{"compound": "UBC", "space_group": "Cmcm", "system": "(010) surface, sites: 1", "method": "RPA, on RPBE's structures", "RPA adsorption energy of H [eV]": -0.18}
{"compound": "(0001)-oriented Ti9Be4C9 surface", "space_group": "R-3m, No. 166", "method": "DFT (r2SCAN)", "surface energy [J/m^2]": 2.46}
{"compound": "Fe2O3", "space_group": "C2/m", "method": "r2SCAN+U", "shear modulus μ [GPa]": 61, "Young's modulus (Y) [GPa]": 162, "measured": "Fe2O3 (hematite, R-3c): shear modulus = 91 GPa (298 K), Young's modulus = 275 GPa"}
{"compound": "RbCu2VSe2S2", "space_group": "Ama2, No. 40", "method": "hybrid DFT (HSE06)", "calculated smallest direct gap [eV]": 1.98}